Within r2SCAN meta-GGA, ZrPt6Ga (P4/mmm) is found to have a colour CIELAB (L*) of 80, a colour CIELAB (a*) of 2, a colour CIELAB (b*) of -3 and a colour CIELAB (C*) of 3.

Within HSE06 hybrid DFT, ZnZrF6 (Fm-3m) is found to have a calculated band gap of 8.69 eV.

Within r2SCAN meta-GGA, LaPd₂Si₂ (P4/nmm) is found to have an absorption of a small sphere in water (400 to 700 nm) of 24 μm²/μm³ and an absorption of a small sphere in water (700 to 1350 nm) of 6.9 μm²/μm³.

Within r2SCAN+rVV10, Cs₃KAu₂H₆ (P3̄m1) is found to have a hole mass (in the ab plane) of 0.85 m_e and a hole mass (along c) of 1.2 m_e.

C₄H₁₆N₂O₈S₂Zn (C2/m) was studied in HSE06 hybrid DFT, where its calculated band gap equals 6.83 eV.

Ba₃ScSb₃ (P2₁/c) was studied in r2SCAN+rVV10, where its mean electron mass equals 1.70 electron masses.

GaUCl6 (C2/m) was studied in r2SCAN+rVV10, where its electron mass within layers equals 6.7 m_e, its electron density of states mass equals 10 m_e, its effective density of conduction states at 300 K equals 8.4e+20 per cm³, its distance to the next conduction band of its spin equals 0.01 eV, its hole mass equals 2.8 m_e and its hole mass within layers equals 1.9 m_e.

Within r2SCAN meta-GGA, LaNiPtAl (R3m) is found to have a colour CIELAB (L*) of 82, a colour CIELAB (a*) of -2, a colour CIELAB (b*) of 8 and a colour CIELAB (C*) of 8.

Sn₂Se₃ (Pnma) was studied in r2SCAN+rVV10, where its shear modulus equals 15.3 GPa, its Young's modulus equals 38.8 GPa, its Poisson ratio equals 0.27, its density equals 5.84 g/cm³, its hydrostatic bulk modulus equals 25.4 GPa and its universal anisotropy index equals 1.6.

RbFe₂Te₃ (Cmcm) was studied in r2SCAN+rVV10, where its energy above hull equals 0.0 meV/atom, its cohesive energy equals 3.51 eV/atom, its density equals 5.11 g/cm³ and its formation energy with spin-orbit coupling equals -0.469 eV/atom.

Within r2SCAN meta-GGA, Y₅Ga₂Si₂ (Cmce) is found to have a colour CIELAB (L*) of 74, a colour CIELAB (a*) of 1, a colour CIELAB (b*) of 4 and a colour CIELAB (C*) of 4.

Within r2SCAN meta-GGA, Li₂NbO₃ (C2/m) is found to have an energy of formation of -2.54 eV per atom.

Sr₃Mg₂Sn₄ (C2/m) was studied in r2SCAN meta-GGA, where its shear modulus equals 26.8 GPa, its Young's modulus equals 65.2 GPa, its Poisson ratio equals 0.22, its density equals 4.72 g/cm³, its hydrostatic bulk modulus equals 38.0 GPa and its universal anisotropy index equals 0.61.

NaTl₂YF₆ (C2/m) was studied in r2SCAN meta-GGA, where its electrons per atom (filled shells, F 2p) equals 5.6 and its band centre from the valence band top (filled shells, F 2p) equals -2.03 eV.

C12H18N6O (C2/c) was studied in r2SCAN+rVV10, where its nearest neighbours (H–O) equals 0.98 Å, its nearest neighbours (C–H) equals 1.08 Å and its nearest neighbours (C–N) equals 1.28 Å.

LaEuAl₃O₇ (P2₁) was studied in r2SCAN meta-GGA, where its distance to the next valence band of its spin equals 0.00 eV.

Mg₁₀FeO₁₁ (P1̄) was studied in r2SCAN+U shifted to the HSE06 gap, where its onset of direct absorption at 1 per μm equals 6.01 eV, its calculated onset above band gap equals 2.27 eV, its onset of direct absorption at 10 per μm equals 6.37 eV, its direct absorption at 589 nm equals 0.00 per μm and its efficiency of an ideal solar cell 0.5 μm thick by direct absorption equals 0.0 %.

BaNi₂Sn₂O₇ (I4/mmm) was studied in r2SCAN+U shifted to the HSE06 gap, where its refractive index at long wavelengths equals 2.02, its electronic permittivity equals 4.07, its refractive index at 589 nm equals 2.06, its birefringence at long wavelengths equals 0.003, its birefringence at 589 nm equals 0.007 and its Abbe number equals 28.

Within r2SCAN meta-GGA, LiTa₆O₁₅ (Pmc2₁) is found to have an elastic constant (C11) of 521 GPa, an elastic constant (C12) of 37.6 GPa, an elastic constant (C13) of 45.8 GPa, an elastic constant (C22) of 305 GPa, an elastic constant (C23) of 152 GPa and an elastic constant (C33) of 313 GPa.

V₅MoAl₂ (P4̄m2) was studied in r2SCAN meta-GGA, where its reflectance (450 nm) equals 57 %, its reflectance (550 nm) equals 60 %, its reflectance (633 nm) equals 62 % and its reflectance (650 nm) equals 62 %.

Rb₃CeU₂Se₆ (C2/m) was studied in HSE06 hybrid DFT, where its calculated band gap equals 1.04 eV.

Within HSE06 hybrid DFT, RbCrCl₃ (C2/c) is found to have a calculated least direct gap of 3.31 eV.

Within r2SCAN meta-GGA, ZrRu₄Zn₂Ge (P4/mmm) is found to have an interband ε2 (0.5 eV) of 95, an interband ε2 (0.75 eV) of 44, an interband ε2 (1 eV) of 31, an interband ε2 (1.25 eV) of 22, an interband ε2 (1.5 eV) of 16 and an interband ε2 (2 eV) of 12.

YMnNiC₂ (I4̄m2) was studied in r2SCAN meta-GGA, where its resistivity times mean free path along worst axis equals 13.5 ×10⁻¹⁶ Ω m².